Compound & Theory & Remark & Result \\
\hline
Mo adatom on free-standing graphene with a divacancy having 4 edge C atoms substituted by N & HSE06+rVV10 on r²SCAN+rVV10 geometries & the same calculation in r2SCAN+rVV10 missed its lab check & E$_{sheet}$ + E$_{free}$ atom − E$_{sheet}$+atom at the most stable site 6.27 eV; energy at the penetration transition state, referenced to the free atom -6.07 eV; ΔE$_{min}$ (ref. adatom on pristine sheet) -6.01 eV; ΔE$_{TS}$ for passing through the sheet (ref. adatom on pristine sheet) -5.81 eV \\
In adatom on a free-standing 1H-WSe$_{2}$ monolayer with a V_Se2 column vacancy (top and bottom Se of the same column missing) & r²SCAN+rVV10 & this method missed its lab check & E$_{sheet}$ + E$_{free}$ atom − E$_{sheet}$+atom at the most stable site 2.22 eV; lowest-energy-site energy with respect to bulk indium 0.42 eV; ΔE$_{min}$ (ref. adatom on pristine sheet) -1.40 eV \\
single K adatom on a defect-free, free-standing h-BN monolayer & HSE06+rVV10 on r²SCAN+rVV10 geometries & the same calculation in r2SCAN+rVV10 missed its lab check & E$_{sheet}$ + E$_{free}$ atom − E$_{sheet}$+atom at the most stable site 0.19 eV; energy at the penetration transition state, referenced to the free atom 11.37 eV \\
one Ca atom on a free-standing 1H-WS$_{2}$ sheet with an isolated W vacancy & r²SCAN+rVV10 & this method missed its lab check & E$_{sheet}$ + E$_{free}$ atom − E$_{sheet}$+atom at the most stable site 6.42 eV; energy at the penetration transition state, referenced to the free atom -4.49 eV; lowest-energy-site energy with respect to bulk calcium -4.19 eV; transition-state energy for passing through the sheet, relative to bulk Ca -2.25 eV; ΔE$_{min}$ (ref. adatom on pristine sheet) -5.21 eV; ΔE$_{TS}$ for passing through the sheet (ref. adatom on pristine sheet) -3.27 eV \\
one antimony atom on an unsupported, defect-free monolayer of 1H-MoSe$_{2}$ & rev-vdW-DF2 on r²SCAN+rVV10 geometries & the same calculation in r2SCAN+rVV10 missed its lab check & E$_{sheet}$ + E$_{free}$ atom − E$_{sheet}$+atom at the most stable site 0.35 eV; energy at the penetration transition state, referenced to the free atom 3.97 eV \\
Pd adatom on free-standing graphene with a divacancy having 4 edge C atoms substituted by N & RPBE on r²SCAN+rVV10 geometries & the same calculation in r2SCAN+rVV10 missed its lab check & E$_{sheet}$ + E$_{free}$ atom − E$_{sheet}$+atom at the most stable site 4.57 eV; ΔE$_{min}$ (ref. adatom on pristine sheet) -3.91 eV \\
one Ga atom on free-standing monolayer 1H-WS2 with one S vacancy in the upper face & RPBE on r²SCAN+rVV10 geometries & the same calculation in r2SCAN+rVV10 missed its lab check & E$_{sheet}$ + E$_{free}$ atom − E$_{sheet}$+atom at the most stable site 1.59 eV; energy at the penetration transition state, referenced to the free atom 4.41 eV; ΔE$_{min}$ (ref. adatom on pristine sheet) -1.29 eV; ΔE$_{TS}$ for passing through the sheet (ref. adatom on pristine sheet) 4.71 eV \\
one Rh atom on free-standing graphene with a 21.8° tilt boundary of pentagons and heptagons & r²SCAN+rVV10 & this method missed its lab check & E$_{sheet}$ + E$_{free}$ atom − E$_{sheet}$+atom at the most stable site 1.88 eV; energy at the penetration transition state, referenced to the free atom 3.54 eV; lowest-energy-site energy with respect to bulk rhodium 3.91 eV; transition-state energy for passing through the sheet, relative to bulk Rh 9.33 eV; ΔE$_{min}$ (ref. adatom on pristine sheet) -0.49 eV; ΔE$_{TS}$ for passing through the sheet (ref. adatom on pristine sheet) 4.93 eV \\
isolated Ir atom on defective free-standing ML 1H-TaS$_{2}$ (one V_S, upper S sublayer) & rev-vdW-DF2 & the same calculation in r2SCAN+rVV10 missed its lab check & E$_{sheet}$ + E$_{free}$ atom − E$_{sheet}$+atom at the most stable site 6.93 eV; energy at the penetration transition state, referenced to the free atom -4.47 eV; lowest-energy-site energy with respect to bulk iridium 0.78 eV; transition-state energy for passing through the sheet, relative to bulk Ir 3.25 eV; ΔE$_{min}$ (ref. adatom on pristine sheet) -1.24 eV; ΔE$_{TS}$ for passing through the sheet (ref. adatom on pristine sheet) 1.22 eV \\
one antimony atom on a suspended hexagonal BN single layer with a four-atom nanopore centred on a missing B site, its three neighbours also missing & RPBE on r²SCAN+rVV10 geometries & the same calculation in r2SCAN+rVV10 missed its lab check & E$_{sheet}$ + E$_{free}$ atom − E$_{sheet}$+atom at the most stable site 1.01 eV; energy at the penetration transition state, referenced to the free atom 1.65 eV; ΔE$_{min}$ (ref. adatom on pristine sheet) -1.13 eV; ΔE$_{TS}$ for passing through the sheet (ref. adatom on pristine sheet) 1.53 eV \\
Zn adatom on a free-standing 1H-TaS$_{2}$ monolayer with a V_S2 column vacancy (top and bottom S of the same column missing) & rev-vdW-DF2 & the same calculation in r2SCAN+rVV10 missed its lab check & E$_{sheet}$ + E$_{free}$ atom − E$_{sheet}$+atom at the most stable site 1.43 eV; energy at the penetration transition state, referenced to the free atom 0.01 eV; lowest-energy-site energy with respect to bulk zinc -0.33 eV; transition-state energy for passing through the sheet, relative to bulk Zn 1.12 eV; ΔE$_{min}$ (ref. adatom on pristine sheet) -0.64 eV; ΔE$_{TS}$ for passing through the sheet (ref. adatom on pristine sheet) 0.80 eV \\
In adatom on free-standing graphene with a divacancy having 4 edge C atoms substituted by O & HSE06+rVV10 on r²SCAN+rVV10 geometries & the same calculation in r2SCAN+rVV10 missed its lab check & E$_{sheet}$ + E$_{free}$ atom − E$_{sheet}$+atom at the most stable site 1.21 eV; energy at the penetration transition state, referenced to the free atom 1.79 eV; ΔE$_{min}$ (ref. adatom on pristine sheet) -0.27 eV; ΔE$_{TS}$ for passing through the sheet (ref. adatom on pristine sheet) 2.73 eV \\
one Sr atom on free-standing single-layer h-BN with a tetravacancy (one N and its three neighbours) where O replaces each of the 6 rim atoms & RPBE on r²SCAN+rVV10 geometries & the same calculation in r2SCAN+rVV10 missed its lab check & E$_{sheet}$ + E$_{free}$ atom − E$_{sheet}$+atom at the most stable site 0.14 eV; ΔE$_{min}$ (ref. adatom on pristine sheet) -0.27 eV \\
one vanadium atom on an unsupported, defect-free monolayer of 1H-WS$_{2}$ & HSE06+rVV10 on r²SCAN+rVV10 geometries & the same calculation in r2SCAN+rVV10 missed its lab check; a lower state that displaces an atom of the sheet isn't counted & E$_{sheet}$ + E$_{free}$ atom − E$_{sheet}$+atom at the most stable site 1.52 eV \\
one In atom on free-standing pristine monolayer 1T-HfS2 & RPBE on r²SCAN+rVV10 geometries & the same calculation in r2SCAN+rVV10 missed its lab check & E$_{sheet}$ + E$_{free}$ atom − E$_{sheet}$+atom at the most stable site 1.76 eV \\
one Bi atom on free-standing monolayer 1H-MoS2 with a vacancy of one Mo and three of its S neighbours (cut from the upper face) & rev-vdW-DF2 on r²SCAN+rVV10 geometries & the same calculation in r2SCAN+rVV10 missed its lab check & E$_{sheet}$ + E$_{free}$ atom − E$_{sheet}$+atom at the most stable site 2.65 eV; energy at the penetration transition state, referenced to the free atom -1.07 eV; ΔE$_{min}$ (ref. adatom on pristine sheet) -2.25 eV; ΔE$_{TS}$ for passing through the sheet (ref. adatom on pristine sheet) -0.67 eV \\